Simulation summary

compound  space group  system  theory  remark  result  lab value
rubidium potassium gold antimonide Rb2K2AuSb  P-6m2, no. 187  -  r2SCAN+rVV10  -  computed E_g 1.0 eV  -
iron fluoride FeF4  P4_2/mnm, no. 136  double counting: following, kelvin: 600  PBEsol+DMFT at 600 K  -  spectral weight on magnetic ions normalised to the total at the poorer edge of the DMFT energy gap, assigned 0 if there is no gap or a broad band sets it 54 %  -
intermetallic Th2Os  I4/mcm, no. 140  -  DFT-r2SCAN  -  bulk modulus K 84 GPa  -
B-Ho2O3  -  -  DFT-HSE06  4f levels left out  computed E_g 5.6 eV  Ho2O3 (Ia-3): band gap = 5.3 eV
terbium niobium boride Tb3Nb2B10  P6/mmm, no. 191  no spin  DFT-PBE  -  mass per unit volume 7.88 g cm⁻³; density of states at the Fermi level 0.17 per eV per atom  -
ZrTi  P-6m2  -  DFT-r2SCAN  -  cohesive energy 5.13 eV per atom  -
thallium uranium oxide TlUO3  Pm-3m, no. 221  -  r2SCAN, fully quasi-harmonic  -  r2SCAN full-QHA average linear CTE at 300 K 6.8 ppm/°C  -
V3B  Cmcm  -  DFT-PBE  -  E_f -0.4 eV per atom  -
Co2MnS4  Fd-3m  -  DFT-r2SCAN  -  highest magnetic moment on any atom 3.90 Bohr magnetons; magnetization 0.00 T; FM stabilisation energy against the most favourable competing order -66 meV per magnetic atom  -
scandium phosphide ScP2  Pnma, no. 62  -  DFT-r2SCAN  -  average volume per atom 16 Å³/atom  -
Zn2Ni3F15  P1  -  r2SCAN+U  the magnetic order is undecided  magnetic moment 0.1 μB per atom  -
rubidium copper iron oxide RbCuFe2O4  P2_1, no. 4  -  DFT-r2SCAN  -  magnetic moment 0.0 μB per atom  -
Li2TiSnO5  P4/nmm  -  DFT-HSE06  -  E_f -2.3 eV per atom  -
barium manganese zinc phosphide BaMnZnP2  P4/nmm, no. 129  -  r2SCAN linear response  -  Weiss constant θ from linear-response J_ij -2990 K  -
YF3  P63/mmc  -  DFT-r2SCAN  -  computed E_g 8.2 eV  -
rubidium potassium oxide RbKO  Pnma, no. 62  -  G₀W₀@r2SCAN, before the exciton  -  computed E_g (G0W0, no excitonic correction) 4.40 eV  -